Computed values

1. clean ruthenium (0001) surface, ordered monolayer of the alcohol C12H26O (R-OH → RO* + ½ H2, R = dodecyl), 5.29 × 10¹⁴ molecules/cm², 1 per cell: BEEF-vdW on rev-vdW-DF2 geometries (remark: not checked against measurements) monolayer formation energy per molecule from the uncoated substrate and the vapor (negative values favorable) -1.28 eV, work function of the bare surface 5.23 eV
2. interstitial H near the interface of amorphous HfO2 on amorphous SiO2, 2.5 Å into the amorphous SiO2 from interface 2, bonded to 1 O at charge +1, bonded to 1 Si at charge -1: HISS (remark: one site in one model; shallow levels aren't counted; includes a wider rearrangement of the stack) equilibrium trap charge state with E$_{F}$ at E$_{v}$ of a-HfO$_{2}$ 1 e, stable charge q with the Fermi energy at the amorphous HfO$_{2}$ conduction-band edge -1 e
3. amorphous InGaZnO_x (In/Ga/Zn molar ratio 1/3/2), O atom (neighbours Ga at 1.84 Å (which has 4 O), In at 2.10 Å (5 O), Zn at 2.13 Å (4 O); 2.56 Å from the defect) at interstitial H (charge 0; as H on metal; nearest metals Zn at 1.9 Å, Zn at 2.5 Å, Ga at 2.5 Å, Zn at 2.7 Å and Ga at 3.0 Å): LAK on r2SCAN geometries (remark: a learned potential made the glass; the structure isn't a minimum in HSE06; this form is never the stable one in HSE06) s contribution to the local spin moment in the PAW sphere 0.004 electrons, α minus β p-electron population in the atom's PAW sphere 0.063 electrons
4. two-atom system of uncharged Ne and K in free space, interaction energy as a fraction of the bare internuclear repulsion, lowest state identified: scalar-relativistic r2SCAN (remark: not checked against measurements) screening function of the repulsive pair potential at 0.125 Å 0.442, screening function of the repulsive pair potential at 0.15 Å 0.390, screening function of the repulsive pair potential at 0.2 Å 0.303, screening function of the repulsive pair potential at 0.25 Å 0.238, screening function of the repulsive pair potential at 0.3 Å 0.191, screening function of the repulsive pair potential at 0.35 Å 0.157